Formula  Space group  Case  Theory  Electronic DOS in a window of about ±0.4 eV centered on the Fermi energy [states/eV per atom]
AgCu7  Cmmm  neutral C interstitial, 32-atom cell  BEEF-vdW  0.295